an O vacancy near the interface of amorphous La2O3 on amorphous HfO2, 0.5 Å into the amorphous La2O3 from interface 1, total charge +2, reaction: among the atoms of H in the O vacancy + H on a nearby anion, a step that breaks La-O, La-O, La-O, La-O, La-H, Hf-O, Hf-H and O-H and forms La-H, La-O, La-O, La-O, La-H, La-H, O-H, Hf-O and Hf-H; HISS (remark: one path at one site in one model; a more direct path may be much lower; may include a change elsewhere in the stack; the reactants have a lower arrangement; not checked against measurements); barrier for the forward reaction: 1.13 eV
vacant oxygen site near the boundary between amorphous SiO₂ and the (2̄01) face of β-phase Ga₂O₃, 0.4 Å into the amorphous SiO2 from interface 1, total charge +1, reaction: H in the O vacancy → the vacancy + H on a nearby anion; DFT-r2SCAN (remark: one path at one site in one model; an end point may not be fully relaxed; the path dips below its start; more than one step, with one saddle converged; not checked against measurements); barrier for the forward reaction: 2.71 eV
an O vacancy near the interface of SiO2 on Si(001) (model 3), 5.7 Å into the amorphous SiO2 from interface 1, total charge 0, reaction: Si-Si + a free H atom → Si• + H-Si, or a bridge of H; r²SCAN+rVV10 (remark: one path at one site in one model; the start is hardly a minimum; not checked against measurements); barrier for the forward reaction: 0.01 eV; reaction energy, ΔE: -1.69 eV
near-interface oxygen vacancy in a-Hf₀.₅Zr₀.₅O₂/a-SiO₂, 0.3 Å into the amorphous Hf0.5Zr0.5O2 from interface 1, total charge 0, reaction: the O vacancy + H2 → 2 H on its cations; RPBE (remark: one path at one site in one model; the H2 is bound to the site; the reactants have a lower arrangement; not checked against measurements); barrier for the forward reaction: 0.15 eV; reaction energy, ΔE: -0.95 eV
near-interface Si dangling bond with three Si back-bonds at HfO₂/Si(001), 0.6 Å into the Si from interface 1, the upper (001) face of Si against HfO2, total charge 0, reaction: Si-H + HF → Si-F + H2; RPBE (remark: one path at one site in one model; not checked against measurements); barrier for the forward reaction: 1.10 eV; reverse reaction barrier: 1.55 eV; reaction energy, ΔE: -0.45 eV
Ge dangling bond (O_3≡Ge•) near the nitrided GeO₂/Ge(001) interface, 5.1 Å into the amorphous GeO2 from interface 1, total charge 0, reaction: Ge• + HCl → Ge-Cl + H; r²SCAN+rVV10 (remark: one path at one site in one model; the released atom ends up bonded, not free; not checked against measurements); barrier for the forward reaction: 0.86 eV; reverse reaction barrier: 1.08 eV; reaction energy, ΔE: -0.22 eV
threefold-coordinated Ga with a dangling bond, bonded to two As and one O, near the interface of Al₂O₃ on the cation-terminated In₀.₅Ga₀.₅As(001) surface, 0.5 Å into the In0.5Ga0.5As from interface 2, the lower cation-terminated (001) face of In0.5Ga0.5As against Al2O3, total charge 0, reaction: Ga• + H2S → Ga-SH + H; DFT-HSE06 (remark: one path at one site in one model; the dangling bond's spin starts on another atom; the released atom ends up bonded, not free; not checked against measurements); barrier for the forward reaction: 1.01 eV; reverse reaction barrier: 0.05 eV; reaction energy, ΔE: 0.96 eV
threefold-coordinated Ga atom with one dangling bond and three N neighbours, near the interface between HfO₂ and GaN(0001), 0.7 Å into the GaN from interface 1, the Ga face, (0001), of GaN against HfO2, total charge 0, reaction: Ga-H + HF → Ga-F + H2; DFT-r2SCAN (remark: one path at one site in one model; not checked against measurements); barrier for the forward reaction: 0.65 eV; reverse reaction barrier: 1.14 eV; reaction energy, ΔE: -0.49 eV
a Ga dangling bond (backed by two As and one O) near the interface of Al2O3 on Ga-terminated GaAs(001), 0.8 Å into the GaAs from interface 1, the upper cation-terminated (001) face of GaAs against Al2O3, total charge 0, reaction: among the atoms of Ga-H + H′2, a step that breaks Al-H and H-H and forms Ga-H and H-H; DFT-HSE06 (remark: one path at one site in one model; a more direct path may be much lower; the start was held apart, and is no minimum; a doubtful saddle; no saddle lies above both ends; not checked against measurements); barrier for the forward reaction: 0.00 eV
•C(C)_3 defect near the interface of SiO₂ on diamond(111), 0.7 Å into the diamond from interface 1, total charge 0, reaction: C• + HF → C-F + H; HISS (remark: one path at one site in one model; not checked against measurements); barrier for the forward reaction: 3.43 eV; reverse reaction barrier: 1.28 eV; reaction energy, ΔE: 2.14 eV
threefold-coordinated Ge atom bonded to three Si atoms near the interface of strain-relaxed Si₀.₇₅Ge₀.₂₅(001) with SiO₂, 0.5 Å into the Si0.75Ge0.25 from interface 2, total charge 0, reaction: Ge• + H2O → Ge-OH + H; DFT-HSE06 (remark: one path at one site in one model; the released atom ends up bonded, not free; an end point may not be fully relaxed; the path dips below its start; the reactants have a lower arrangement; not checked against measurements); barrier for the forward reaction: 1.02 eV; reaction energy, ΔE: 0.33 eV
a Si dangling bond (backed by two Si and one O) near the interface of HfSiO4 on Si(001), 0.7 Å into the Si from interface 1, the upper (001) face of Si against HfSiO4, total charge -1, reaction: Si-H → H in one of that atom's back bonds; DFT-HSE06 (remark: one path at one site in one model; a carrier stays in the bands, so the reacting atoms have another charge; this method missed its lab check); barrier for the forward reaction: 2.02 eV
near-interface Si dangling bond backed by three N, Si₃N₄ on the polar faces of Al₀.₂₅Ga₀.₇₅N, 1.0 Å into the amorphous Si3N4 from interface 2, the N face, (000-1), of Al0.25Ga0.75N against Si3N4, total charge 0, reaction: Si-H + HCl → Si-Cl + H2; DFT-r2SCAN (remark: one path at one site in one model; not checked against measurements); barrier for the forward reaction: 0.63 eV; reverse reaction barrier: 0.71 eV; reaction energy, ΔE: -0.08 eV
In DB (neighbors: 2 As, 1 O) near the Al₂O₃/InAs(001) interface (In-terminated InAs), 0.7 Å into the InAs from interface 2, the lower cation-terminated (001) face of InAs against Al2O3, total charge +1, reaction: In-H + H on an anion → bare In + H2; HISS (remark: one path at one site in one model; not checked against measurements); barrier for the forward reaction: 0.85 eV; reverse reaction barrier: 0.11 eV; reaction energy, ΔE: 0.74 eV
O-vacancy defect near the interface between Si₄O₅N₂ and Si(001), 1.3 Å into the Si from interface 2, total charge +1, reaction: Si-H-Si → Si-Si + H on a nearby anion; HISS (remark: one path at one site in one model; not checked against measurements); barrier for the forward reaction: 1.56 eV
a Ge dangling bond (backed by three Ge) near the interface of HfO2 on Ge(001), 0.6 Å into the Ge from interface 1, the upper (001) face of Ge against HfO2, total charge 0, reaction: Ge• + HCl → Ge-Cl + H; LC-ωPBE (remark: one path at one site in one model; the released atom ends up bonded, not free; an end point may not be fully relaxed; more than one step, with one saddle converged; the path dips below its start; not checked against measurements); barrier for the forward reaction: 0.72 eV
regular Si–O bond near the SiO₂/Al₀.₂₅Ga₀.₇₅N interface on the polar faces, 1.4 Å into the amorphous SiO2 from interface 2, the N face, (000-1), of Al0.25Ga0.75N against SiO2, total charge 0, reaction: Si-O + H2 → Si-H + H-O; DFT-r2SCAN (remark: one path at one site in one model; the bonds that change differ from those named; the reactants have a lower arrangement; not checked against measurements); barrier for the forward reaction: 2.93 eV
a regular Si-O bond near the interface of amorphous Al2O3 on amorphous SiO2, 0.4 Å into the amorphous Al2O3 from interface 1, total charge 0, reaction: Si-O + H2 → Si-H + H-O; DFT-HSE06 (remark: one path at one site in one model; more than one step, with one saddle converged; not checked against measurements); barrier for the forward reaction: 2.96 eV; reverse reaction barrier: 2.24 eV
normal La-O bond near the interface of a-La₂O₃ on a-SiO₂, 0.1 Å into the amorphous SiO2 from interface 1, total charge 0, reaction: La-O + H2O → La-OH + H-O; DFT-HSE06 (remark: one path at one site in one model; the bonds that change differ from those named; not checked against measurements); barrier for the forward reaction: 2.78 eV; reverse reaction barrier: 0.21 eV; reaction energy, ΔE: 2.57 eV
Si₂Ge-back-bonded Ge dangling bond near the interface of SiO₂ with strain-free Si₀.₅Ge₀.₅(001), 0.5 Å into the Si0.5Ge0.5 from interface 2, total charge +1, reaction: Ge-H + H in a bond of the channel → bare Ge + H2; DFT-HSE06 (remark: one path at one site in one model; the reactants have a lower arrangement; this method missed its lab check); barrier for the forward reaction: 1.39 eV; reaction energy, ΔE: 0.69 eV
S vacancy near the interface of a-HfO₂ on ML MoS₂, 1.5 Å into the monolayer MoS2 from interface 1, total charge +2, reaction: H in the S vacancy + H on a nearby anion → the vacancy + H2; r²SCAN+rVV10 (remark: one path at one site in one model; the H2 is bound to the site; not checked against measurements); barrier for the forward reaction: 0.31 eV; reverse reaction barrier: 0.10 eV; reaction energy, ΔE: 0.21 eV
O vacancy near the interface of a-HfO₂ on ML WSe₂, 6.3 Å into the amorphous HfO2 from interface 1, total charge 0, reaction: among the atoms of the O vacancy + H2, a step that breaks Hf-O, Hf-O, Hf-O and Hf-H and forms Hf-H and Hf-O; RPBE (remark: one path at one site in one model; a more direct path may be much lower; the start was held apart, and is no minimum; the H2 is bound to the site; a doubtful saddle; no saddle lies above both ends; the climb out of an intermediate well exceeds this barrier; more than one step, with one saddle converged; the start differs between HSE06 and r2SCAN; not checked against measurements); barrier for the forward reaction: 0.00 eV
O-vacancy defect near the interface between Al₂O₃ and Si(001), 2.8 Å into the amorphous Al2O3 from interface 1, the upper (001) face of Si against Al2O3, total charge 0, reaction: the O vacancy + H2 → 2 H on its cations; DFT-HSE06 (remark: one path at one site in one model; not checked against measurements); barrier for the forward reaction: 0.78 eV; reverse reaction barrier: 1.87 eV; reaction energy, ΔE: -1.10 eV
regular Si–O bond near the SiO₂/GaN interface on the polar faces, 1.3 Å into the amorphous SiO2 from interface 1, the Ga face, (0001), of GaN against SiO2, total charge 0, reaction: Si-O + NH3 → Si-NH2 + H-O; RPBE (remark: one path at one site in one model; not checked against measurements); barrier for the forward reaction: 3.16 eV; reverse reaction barrier: 2.84 eV; reaction energy, ΔE: 0.32 eV